Computed values

- SnO<sub>2</sub> (C2/m, No. 12): r2SCAN0 heat of formation -1.81 eV per atom [observed: SnO2 (rutile, P42/mnm): formation enthalpy -138.8 kcal/mol]
- Cs<sub>3</sub>Na<sub>2</sub>Ti<sub>8</sub>O<sub>18</sub> (Pm, No. 6): r²SCAN heat of formation -2.98 eV per atom
- Pt<sub>2</sub>Sb<sub>3</sub> (R-3, No. 148): r²SCAN heat of formation -0.40 eV per atom
- CaYSiBO<sub>6</sub> (Cm, No. 8): r²SCAN heat of formation -3.29 eV per atom